Computed values

K2ZnTe2(010) in Ibam by the study of adsorption in HSE06 (starting from r2SCAN+rVV10's structures) -> HSE06 adsorption energy of CO -0.12 eV
BeGeN2 in Pna21 by hybrid DFT (HSE06) -> hole Fermi surface complexity factor (HSE06) 1.3, hole mass m_h along the lowest-mass direction with the HSE06 hybrid functional 0.86 mₑ, largest eigenvalue of the HSE06 hole effective mass tensor 1.72 mₑ, minimum same-k energy spacing between the topmost valence band and the next near the valence band maximum in HSE06 0.02 eV, assured p-type complexity factor at the HSE06 level 1.3, assured valence-band density of states effective mass at the HSE06 level 1.46 mₑ
delta-NiIn(110) in Pm-3m by DFT (r2SCAN) -> ΔE_ads of undissociated H2O at the r²SCAN level -0.25 eV
Eu3PbO in Pm-3m by DFT (r2SCAN) -> D_calc 8.85 g cm⁻³, formation energy ΔE_cp relative to the most competing phases -71 meV atom⁻¹, cohesive energy per atom 4.14 eV per atom, DOS at E_F 0.39 per eV per atom
CaMgGeO4 olivine by DFT (r2SCAN) -> modulus of rigidity (G) 55 GPa, Young modulus 139 GPa
ordered Cu2Se2.5S0.5(100) in Pmmn by DFT (r2SCAN) -> work function 5.4 eV
ordered Ga0.5Al0.5Sb(11-20) in R3m by the study of adsorption in HSE06 (starting from r2SCAN's structures) (remark: at this coverage) -> E_ad of H using HSE06 0.47 eV
ZrTa5C6 in C2/m by DFT (r2SCAN) -> D_calc 12.99 g cm⁻³, formation energy ΔE_cp relative to the most competing phases 1 meV atom⁻¹, cohesive energy per atom 8.35 eV per atom, DOS at E_F 0.30 per eV per atom
YZr4N4(100) in I4/m by r2SCAN+rVV10 -> surface energy σ 2.1 J/m2
Li3Pu2Rh4 in I4/mmm by DFT (r2SCAN) -> D_calc 10.41 g cm⁻³, formation energy ΔE_cp relative to the most competing phases 111 meV atom⁻¹, cohesive energy per atom 4.00 eV per atom, DOS at E_F 0.67 per eV per atom
TaNi5 in Cmmm by DFT (r2SCAN) -> cell volume per atom 11 Å³/atom
Zn12GeSi5O24 in P1 by r2SCANh -> calculated direct gap E_g^dir 4.33 eV, calculated electronic band gap E_g with SOC included 4.33 eV, D_calc 4.38 g cm⁻³, formation energy ΔE_cp relative to the most competing phases 2 meV atom⁻¹
SiTeS in P21/c by hybrid DFT (HSE06) -> calculated direct gap E_g^dir 2.80 eV
Fe3Co5 in Cmmm, compare: elements by RPBE -> RPBE equilibrium volume 11.74 Å³/atom, ΔE_f (RPBE) -0.046 eV per atom, maximum local magnetic moment (RPBE) 2.84 Bohr magnetons
FeRh6In3(001) in P21/m by DFT (r2SCAN) -> surface energy σ 1.6 J/m2
TiWRe2 in Fm-3m by DFT (r2SCAN) -> cell volume per atom 15 Å³/atom
NbTeSe in R3m by r2SCAN+rVV10 -> cell volume per atom 25 Å³/atom
Zn2AlO2N in P63mc by hybrid DFT (HSE06) -> cell volume per atom 11 Å³/atom
CdTeO4 in P2/c by derived from HSE06, and from the study of doping limits (r2SCAN, against HSE06's band edges) -> doping-limit window width 2.14 eV
Ta2W3 in I4/mmm, (105) surface by DFT (r2SCAN) -> surface energy σ 3.2 J/m2
K2Pt(CN)6(10-10) in P-31m by r2SCAN+rVV10 -> ionisation energy 8.1 eV
Li2C2O4 in P21/c by r2SCAN+rVV10 -> total magnetic moment per atom 0.0 μB per atom
Mg3WO6 in P21/c by hybrid DFT (HSE06) -> calculated direct gap E_g^dir 4.68 eV
La4P3Se(010) in Cmmm by RPBE (remark: on the La2PSe side of (010), next to La and P) -> dissociative adsorption barrier of gas-phase N2 (RPBE) 2.63 eV, RPBE energy of N2 fragments coadsorbed on neighboring sites 0.58 eV